1. Sr8MgMn6O20 (space group P1): r2SCAN+U distance between the nearest manganese and oxygen atoms 1.80 Å, distance between the nearest magnesium and oxygen atoms 1.93 Å, distance between the nearest strontium and oxygen atoms 2.39 Å
2. Y4Ni2GaGe4 (space group C2/m): r2SCAN C46 6.9 GPa
3. LaSnBi (space group Cmcm): r2SCAN+rVV10 volume-normalized absorption cross section of a small nanosphere in water (400–700 nm) 17 μm²/μm³, volume-normalized absorption cross section of a small nanosphere in water (700–1350 nm) 5.6 μm²/μm³
4. NiPt5Cu6 (space group Immm): r2SCAN Ni 3d contribution to N(EF) in states per eV per Ni atom 1.71, Pt 5d contribution to N(EF) in states per eV per Pt atom 0.53, Cu 3d contribution to N(EF) in states per eV per Cu atom 0.29
5. Tl-2234 (Tl2Ba2Ca3Cu4O12): r2SCAN C11 219 GPa, C12 94.9 GPa, C13 51.3 GPa, C33 158 GPa, C44 40.8 GPa, C66 87.6 GPa
6. Bi2InSe4 (space group R-3m): r2SCAN+rVV10 (remark: metallic, and in good metals electrons carry most of the heat) PBEsol+SOC carrier thermal conductivity LσT at room temperature 2.7 W/(m·K), ratio of bulk modulus to shear modulus 3.03, longitudinal wave velocity 2.68 km s⁻¹, transverse elastic wave velocity vt 1.28 km s⁻¹, mean sound velocity vm 1.44 km s⁻¹, Debye temperature θD 142 K, κph,min 0.32 W/(m·K)
7. Li2UZrO6 (space group R3): r2SCAN shifted to the HSE06 gap refractive index for 589 nm light polarised normal to the c axis 2.13, refractive index along the c axis at 589 nm 2.15
8. Ba5ZnIn4 (space group P4/mmm): r2SCAN avg. Bader charge (Ba) 1.11 e, avg. Bader charge (Zn) -1.03 e, avg. Bader charge (In) -1.13 e
9. La2AgAuZn4 (space group Amm2): r2SCAN Drude plasma frequency 3.77 eV, r.m.s. Fermi speed 4.40 ×10⁵ m/s, ρ0 × λ 16.3 ×10⁻¹⁶ Ω m², minimum unscreened plasma frequency 3.40 eV, largest principal plasma frequency 4.20 eV, ρλ along the most favorable axis 13.9 ×10⁻¹⁶ Ω m²
10. CrMoSe2S2 (space group P-6m2): r2SCAN+rVV10 electron band mass 1.60 m_e
11. Ba4LaPu3O12 (space group Im-3m): HSE06 theoretical energy gap 1.0 eV
12. Y2VO4(PO4) (space group I-4m2): HSE06 theoretical min. direct gap 4.67 eV, theoretical band-gap energy (incl. SOC) 4.67 eV